Mo15Rb3Se17 [P63/m, no. 176] / r2SCAN / calculated energy gap: 0.00 eV
KTl(CN)4 [I41/a] / DD-RSH-CAM with spin-orbit coupling / calculated energy gap: 10.22 eV
CdRuGd2 [P4/mmm, no. 123] / r2SCAN / calculated energy gap: 0.00 eV
Sn5Rh4 [P-4c2, no. 116] / HSE06 / calculated energy gap: 0.00 eV